First-principles data

[HSE06@PBE] GaP: computed VBM–CBM gap = 2.30 eV; vs lab value: band gap = 2.24 eV (300 K)
[GGA-PBE] hexagonal BaS (space group #194), (11-20) surface, 6.6 Å thick film: IP = 3.83 eV; vs lab value: BaS (cubic, Fm-3m): ionisation energy = 4.9 eV (298 K, photoelectric threshold)
[AM05] rhombohedral Ti2NbRu4Al (space group #166): density of electronic states g(E) within roughly 0.4 eV on either side of the Fermi level = 0.240 states/eV per atom
[GGA-PBEsol] trigonal Zr3CN2 (space group #164), (10-10) surface, 11.3 Å thick film: E_vac − EF = 3.56 eV